Calculated properties

[PBEsol] Si: silicon with 1 C, 1 N and 2 H added, and 1 Si removed, in charge state −1, structure b31385: energy from the start = -0.08 eV
[PBEsol] GaN: GaN with 2 C and 1 Si added, and 1 Ga and 1 N removed, in charge state +2, structure dee611: energy from the start = -1.40 eV
[PBEsol] HfO2: monoclinic HfO2 with 2 Al and 2 H added, and 2 Hf and 1 O removed, in charge state +2, structure f37861: energy from the start = 0.17 eV
[PBEsol] BN: monolayer hexagonal BN with 2 C and 2 O added, structure 02d207: energy from the start = 2.16 eV
[PBEsol] SiC: 4H-SiC with 1 N added, and 1 C and 1 Si removed, in charge state −1, structure 7d635b: energy from the start = 3.23 eV
[r²SCAN] Ge: germanium with 2 N and 1 Si added, in charge state +2, structure 14f928: energy from the start = -4.09 eV
[r²SCAN] Cu: the Cu(111) surface with 2 Si and 2 H added, structure d6472e: energy from the start = -0.48 eV
[r²SCAN] Al2O3: α-Al2O3 with 1 O and 1 H added, in charge state −1, structure c92a01: energy from the start = -1.49 eV
[PBEsol] SiO2: α-quartz with 1 B added, and 1 O and 1 Si removed, in charge state −1, structure 8625d2: energy from the start = -0.83 eV